pair of neutral Be and O atoms in vacuum, most stable electronic state found, plus sign indicates excess positive charge on the O side; scalar-relativistic r²SCAN; dipole moment (1.2 Å apart) -6.15 D